Calculated properties

InGaNAs (P3m1), (11-20) surface, 5.3 Å film
functional: DFT-PBE
electron affinity: 4.51 eV